* InAsS3Se (No. 1): DFT-PBEsol m_e* 0.80 mₑ
* HfZr4Se10 (No. 164): rVV10 (remark: doubtful: the gap is so narrow that the bands may be inverted) m_e* 0.49 mₑ
* Sr2OBr2 (No. 72): WC m_e* 0.33 mₑ
* NaYSeTe (No. 160): DFT-r2SCAN m_e* 0.50 mₑ
* NaInS2 (No. 122): DFT-r2SCAN m_e* 0.30 mₑ
* LiNa2BiBr6 (No. 146): PBEsol+D3(BJ) m_e* 0.98 mₑ
* Ag3CuS2 (No. 166): DFT (LDA) m_e* 0.39 mₑ
* GaVO4 (gallium vanadate) (No. 12): DFT-PBEsol (remark: doubtful) m_e* 1.71 mₑ